formula; symmetry; case; theory; remark; result; expt.
TiAl; R-3m; (10-11) surface, 10.0 Å film; PBEsol; -; calculated energy band gap 0.00 eV; bulk TiAl (phase not stated): band gap = 0 eV (metallic, no gap)
SiTe; P-3m1, #164; isolated sheet, 4 layers; MS-PBEl; -; workfunction 3.68 eV; -
ZrPd2Si2; I4/mmm, #139; -; r2SCAN; -; incompressibility 173 GPa; -
RuFe4Si7; I4/mmm, #139; close pair; SCAN; doubtful: it includes the strain energy of another functional's geometry; pair interaction energy (negative = attractive) 0.104 eV; -
Cd4SSe2Te; Amm2, #38; substitutional O impurity at the S site (OS), 1 in 4; r2SCAN; -; calculated ε(lowest unoccupied) − ε(highest occupied) 0.167 eV; -
In8ZnAg3(111) surface; Pm-3m, #221; 11.3 Å film; PBEsol; doubtful; DOS within ~0.2 eV of E_F 0.429 states/eV per atom; -
ZnLaMg; P31m, #157; -; HSE06; -; DOS within ~0.4 eV of E_F 0.733 states/eV per atom; -
Ni4Rh5(101) surface; I4/mmm, #139; 6.6 Å film; HSE06; -; magnetic moment 1.13 μ_B/atom; -
NiAs-type TiS; -; substitutional Sc impurity at the Ti site (ScTi), 1 in 18; PET-OMat-S (machine-learned potential); -; ΔE_sub -0.48 eV; -
Ga2InPt3La3; Amm2, #38; -; MACE-MPA-0 (machine-learned potential); -; incompressibility 89 GPa; -
Sc2HfZn6; P6/mmm; (10-10) surface, 12.9 Å film; HISS; -; workfunction 4.26 eV; -
MoVSi(10-10) surface; P-62m, #189; 11.5 Å film; HSE06; -; DOS within ~0.2 eV of E_F 0.496 states/eV per atom; -
GaZn2LaGe(010) surface; Imm2, #44; 8.6 Å film; PBEsol; -; calculated energy band gap 0.00 eV; -
R-phase FeBiO3; -; substitutional Sr impurity at the Bi site (SrBi), 1 in 8; MS-PBEl; -; "net spin magnetisation per cell 3.003 μ_B; maximum spin magnetic moment on a single atom 3.910 μ_B"; -
ZnAuPdMg; -; slab cut parallel to the (110) plane, about 13 Å thick, with Pt for the outermost Au; BEEF-vdW; -; workfunction 4.45 eV; -
Pd2Sr3As3; P21/m, #11; neutral As on the Pd site (AsPd), 32-atom cell; PBEsol; -; DOS within ~0.4 eV of E_F 0.333 states/eV per atom; -
Rh3Ti5; P63/mcm, #193; substitutional Zr impurity at the Ti site (ZrTi) (8-fold site), 1 in 20; r2SCAN; -; ΔE_sub 0.50 eV; -
CdKSbCl6; P312, #149; neutral Sb interstitial (Sb_i), 27-atom cell; HSE06; -; greatest distance moved by any host atom 1.712 angstrom; -
AgNi3CoNb; R3m, #160; -; PBEsol; -; cell volume per atom 12.2 Å^3/atom; -
Al4AuSc5(110) surface; P4/mmm, #123; 7.1 Å film; HSEsol; -; calculated energy band gap 0.00 eV; -
Sc2BaS3(11-20) surface; P-3m1, #164; 9.5 Å film; LDA; doubtful: it includes the strain energy of another functional's geometry; γ_surf 0.97 J/m2; -
ordered Zr0.6Ti0.4S2; P-1, #2; substitutional Br impurity at the S site (BrS) (site 2 of 5), 1 in 20; rVV10; doubtful; "net spin magnetisation per cell 0.422 μ_B; maximum spin magnetic moment on a single atom 0.095 μ_B"; -
Ca2VO4; Pbam; (010) surface, 9.2 Å film; r2SCAN+D3(BJ)-ATM; -; maximum spin magnetic moment on a single atom 0.851 μ_B; -
SnGe4S2Te3(11-20) surface; R3m, #160; 8.1 Å film; r2SCAN; -; γ_surf 0.20 J/m2; -